{"formula": "Sc2Zr3Zn3", "sg": "No. 71", "xc": "DFT-r2SCAN", "interband ε2 averaged over 800–2500 nm": 32}
{"formula": "Au2BiTe", "sg": "No. 166", "xc": "r²SCAN+rVV10", "Re(ε) at 633 nm": -19, "imaginary part of the dielectric function at 633 nm": 20}
{"formula": "La3Ag8Al3", "sg": "No. 12", "xc": "DFT-r2SCAN", "average QTAIM atomic volume of La [Å^3]": 22.8, "average QTAIM atomic volume of Ag [Å^3]": 23.7, "average QTAIM atomic volume of Al [Å^3]": 14.4}
{"formula": "HfZrAl2", "sg": "Amm2", "xc": "DFT-r2SCAN", "unscreened Drude plasma energy [eV]": 4.62, "smallest eigenvalue of the unscreened plasma frequency tensor [eV]": 3.40, "position of the lowest plasmon resonance [eV]": 16.65, "solar absorptance of an opaque sample [%]": 47, "visible light transmission (VLT) through a 10 nm film [%]": 29, "width of the photon-energy range with hyperbolic dispersion [eV]": 0.00}
{"formula": "Sr3Ir2Ga3", "sg": "Cmcm", "xc": "DFT-r2SCAN", "Ir 5d orbital occupancy per atom": 8.3, "centroid of the occupied Ir 5d PDOS (EF = 0) [eV]": -2.40, "Ga 4s orbital occupancy per atom": 1.5, "centroid of the occupied Ga 4s PDOS (EF = 0) [eV]": -6.39, "Ga 4p orbital occupancy per atom": 2.4, "centroid of the occupied Ga 4p PDOS (EF = 0) [eV]": -2.47}
{"formula": "Li2Ti2O5 (lithium dititanate)", "sg": "No. 12", "xc": "r²SCAN shifted to the HSE06 gap", "refractive index for 589 nm light polarised parallel to the b-axis": 1.85, "n (λ = 589 nm, E at 44° to c)": 1.87, "refractive index n at 46° from [100] (λ = 589 nm)": 2.04}
{"formula": "Bi2Sn3S8", "sg": "No. 12", "xc": "r²SCAN+rVV10 shifted to the HSE06 gap", "theoretical absorption onset relative to the band gap [eV]": 0.53, "direct absorption onset at α = 10 μm⁻¹ [eV]": 1.70, "absorption coefficient at 589 nm from direct transitions [per μm]": 13, "theoretical maximum power conversion efficiency of a 0.5 μm thick solar cell from direct absorption [%]": 10.9}
{"formula": "Rb2NaVF6", "sg": "No. 166", "xc": "r²SCAN+U", "hole effective mass in the ab plane [m_e]": 28}
{"formula": "CsPuO2", "sg": "No. 166", "xc": "DFT-HSE06", "theoretical minimum direct band gap [eV]": 1.14}
{"formula": "Ta2Nb", "sg": "No. 164", "xc": "DFT-r2SCAN", "formation energy [eV per atom]": 0.0}
{"formula": "MgRh7", "sg": "No. 225", "xc": "DFT-r2SCAN", "second-order elastic constant C11 [GPa]": 361, "second-order elastic constant C12 [GPa]": 183, "second-order elastic constant C44 [GPa]": 170}
{"formula": "Sc5SnSe4", "sg": "I4/m", "xc": "DFT-r2SCAN", "EFG tensor eigenvalue Vzz for Sn [×10²¹ V/m²]": 0.72, "EFG asymmetry parameter η at the Sn site": 0.00, "EFG tensor eigenvalue Vzz for Se [×10²¹ V/m²]": -1.01, "EFG asymmetry parameter η at the Se site": 0.03}
{"formula": "Ca2Zn5Ge3", "sg": "No. 72", "xc": "DFT-r2SCAN", "unscreened Drude plasma energy [eV]": 3.39, "smallest eigenvalue of the unscreened plasma frequency tensor [eV]": 1.90, "position of the lowest plasmon resonance [eV]": 13.78, "solar absorptance of an opaque sample [%]": 44, "visible light transmission (VLT) through a 10 nm film [%]": 18, "width of the photon-energy range with hyperbolic dispersion [eV]": 0.00}
{"formula": "Zr3Rh4", "sg": "No. 148", "xc": "DFT-r2SCAN", "formation energy [eV per atom]": -0.9}
{"formula": "Rh2PtSn4", "sg": "No. 12", "xc": "DFT-r2SCAN", "density of states at the Fermi level [per eV per atom]": 0.33}
{"formula": "Ca4ScNb3N8", "sg": "No. 166", "xc": "DFT-r2SCAN", "Re(ε) at 633 nm": 5.8, "imaginary part of the dielectric function at 633 nm": 0.58}